DFT results

## BaCu2SnS4 in P3121, temperature: 900, bands: hse06, carriers: holes, doping: 19
AMSET without the carriers' screening of phonons (r2SCAN's bands fitted to HSE06's, with spin-orbit coupling) results
Seebeck coefficient with 10¹⁹ holes per cm³ at 900 K by AMSET: 476 μV/K
peak power factor with holes at 900 K by AMSET: 5.5 μW/(cm K²)
peak power factor with holes at 900 K by AMSET along the best axis: 6.6 μW/(cm K²)
ratio of the best axis's peak power factor with holes at 900 K by AMSET to the worst axis's at that doping: 1.9
peak figure of merit with holes at 900 K for an assumed lattice: 0.42

## rhombohedral CaTi(BO3)2 in No. 148
r2SCAN+U+rVV10 results
lattice thermal conductivity in its best direction at 300 K by the Boltzmann equation in r2SCAN+U: 11.41 W/(m K)

## Tl2CdGeTe4 in I-42m
an independent-particle absorption spectrum (r2SCAN, shifted to HSE06's gap) results
calculated height of the onset of absorption above the band gap: 0.44 eV
birefringence at 589 nm: 0.531
refractive index at 589 nm: 3.95

## monoclinic CaFe3Al9 in No. 12, compare: mixture
PBEsol results
band gap in PBEsol: 0.00 eV

## Sc2TiO5 in Cmcm
r2SCAN+rVV10 results
bulk modulus: 179 GPa

## monoclinic ZnSnSbAs in No. 9
r2SCAN+rVV10, harmonic results
lowest phonon among the waves that double the cell (negative if imaginary) by r2SCAN: 41 cm⁻¹
highest phonon at Γ without the LO shift by r2SCAN: 237 cm⁻¹
lowest optical phonon at Γ (negative if imaginary) by r2SCAN: 54 cm⁻¹
mean phonon frequency by r2SCAN: 143 cm⁻¹
zero-point energy by r2SCAN: 26.6 meV per atom
ratio of the lowest phonon gap's upper edge to its lower (1 if there is no gap) by r2SCAN: 1.06

## Cu2GaBSe4 in I-4
r2SCAN+rVV10 results
volume: 19.1 Å³ per atom

## orthorhombic GaAsO4 in No. 20
r²SCAN results
lattice thermal conductivity along a at 300 K by the Boltzmann equation in r2SCAN: 3.27 W/(m K)
lattice thermal conductivity along b at 300 K by the Boltzmann equation in r2SCAN: 3.43 W/(m K)
lattice thermal conductivity along c at 300 K by the Boltzmann equation in r2SCAN: 5.59 W/(m K)
free path beyond which half of the heat is carried at 300 K by the Boltzmann equation in r2SCAN: 29.9 nm
mean lattice thermal conductivity with one isotope of each element at 300 K by the Boltzmann equation in r2SCAN: 4.10 W/(m K)
share of the heat-carrying phonons' scattering that is by four-phonon collisions at 300 K by the Boltzmann equation in r2SCAN: 39.7 %